HfPt<sub>2</sub>Cu [No. 139]
functional: HISS
volume: 15 A^3/atom

Hf4RuAlC2 [P-6m2]
functional: PET-OMat-S (machine-learned potential)
remark: without LO-TO splitting
top zone-centre optical mode: 549 cm⁻¹

H<sub>6</sub>O<sub>2</sub>ICl [No. 160]
functional: LDA
remark: doubtful: it relaxed to a cell whose proportions differ from the given one's by over 8%
elastic stiffness coefficient c<sub>33</sub>: 13.02 GPa
elastic stiffness coefficient c<sub>44</sub>: 10.02 GPa
largest normal-mode wavenumber at the simulation cell's Brillouin-zone center: 2847 cm⁻¹
mixing enthalpy with respect to R3m H<sub>3</sub>OI and R3m H<sub>3</sub>OCl: 7.722 meV/atom
ν (Hill average): 0.286

ZrTiCSe [P-6m2]
functional: BEEF-vdW
density of states N(E) averaged over approximately E<sub>F</sub> ± 0.2 eV: 0.268 states/eV per atom